Calculated properties

HSE06 run on Cu3AsSe4 [P-43m], under 1.5 GPa finished: lowest optical phonon at the zone centre (negative if imaginary) = 54.35 cm⁻¹